trigonal SrCu2GeS4 (space group No. 154), neutral native Sr interstitial, 24-atom cell, from the pure elements; GGA-PBEsol; defect formation energy -0.82 eV
monoclinic In3Ga3PSb5 (space group No. 8), neutral interstitial H, 36-atom cell, from the pure elements; LDA (remark: doubtful: it includes the strain energy of another functional's geometry); defect formation energy 0.65 eV
Mg3RhPd2Ga3 (space group P-62m), neutral Mg vacancy, 27-atom cell, from the pure elements; MS0 (remark: doubtful: it includes the strain energy of another functional's geometry); defect formation energy 1.97 eV
tetragonal RhAg8 (space group No. 139), neutral Ag vacancy (next to 11 Ag and 1 Rh), 27-atom cell, Rh-rich; HSE (remark: doubtful: it includes the strain energy of another functional's geometry); defect formation energy 1.07 eV
tetragonal ordered Hf0.4Zr0.4Ti0.2N (space group No. 107), neutral antisite Zr on the Hf sublattice (site 1 of 2), 50-atom cell, from the pure elements; GGA-PBEsol; defect formation energy -0.12 eV
trigonal Mg2Cd3HgTe6 (space group No. 156), neutral Cd vacancy (site 1 of 3), 36-atom cell, from the pure elements; WC (remark: doubtful: it includes the strain energy of another functional's geometry); defect formation energy 2.67 eV
triclinic La6BiAs3Te2 (space group No. 2), neutral As vacancy (site 1 of 2), 36-atom cell, from the pure elements; MACE-MPA-0 (machine-learned potential); defect formation energy 3.95 eV
cubic PtPdNi4 (space group No. 216), neutral interstitial H, 24-atom cell, from the pure elements; r²SCAN; defect formation energy 0.25 eV
monoclinic Ca3Pt2Ge3 (space group No. 11), neutral Ge vacancy (9-fold site), 32-atom cell, from the pure elements; r²SCAN; defect formation energy 1.92 eV
monoclinic Hf3Co7Ni2 (space group No. 12), neutral Hf vacancy (20-fold site), 36-atom cell, from the pure elements; MACE-MPA-0 (machine-learned potential); defect formation energy 4.31 eV
Ti2Pt3Ni3 (space group Pmmm), neutral Ti-on-Pt antisite (next to 6 Ni, 2 Pt and 4 Ti), 32-atom cell, from the pure elements; r2SCAN+rVV10; defect formation energy 1.39 eV
Mg2FeCo3 (space group R-3m), neutral Fe vacancy, 24-atom cell, from the pure elements; r²SCAN; defect formation energy 1.44 eV
orthorhombic dinickel silicide (space group No. 59), neutral antisite Ni on the Si sublattice, 36-atom cell, Si-rich; SOGGA11 (remark: doubtful: it includes the strain energy of another functional's geometry); defect formation energy 2.19 eV
tetragonal TaSn2 (space group No. 140), neutral antisite Sn on the Ta sublattice, 24-atom cell, Sn-rich; optPBE-vdW (remark: doubtful: it includes the strain energy of another functional's geometry); defect formation energy 0.97 eV
triclinic MnGa2S2Se2 (space group No. 1), neutral antisite Se on the S sublattice (site 1 of 2), 35-atom cell, from the pure elements; r²SCAN; defect formation energy 0.28 eV
Mg2Ni3As (space group R-3m), neutral Ni vacancy, 24-atom cell, from the pure elements; LDA (remark: doubtful: it includes the strain energy of another functional's geometry); defect formation energy 1.26 eV